Computed values

- CH3CH(CH3)OH* → CH3CH(CH3)O* + H* on EtCp-precovered Ir(111) (1.9 EtCp/nm²), slab cell with a surface area of 1.61 nm²: r2SCAN+rVV10//rev-vdW-DF2 (remark: the same calculation in rev-vdW-DF2 missed its lab check on clean surfaces' barriers) forward activation barrier from the adsorbed reactant 0.54 eV